Q: What does PBEsol on HSE06 geometries give for interstitial N next to interstitial N in wurtzite GaN [P63mc] (charge +1, spin 1/2, about C1 symmetry, nucleus: Ga with 4 N at 1.85 to 2.01 Å and 2 Ga at 2.72 to 2.73 Å, 1.85 Å from the atom with the most spin) (remark: the isotropic part lacks core polarization)?
A: The A_iso(⁶⁹Ga) is 71.6 MHz and the ⁶⁹Ga anisotropic hyperfine parameter b (A∥ = a + 2b) is 3.58 MHz.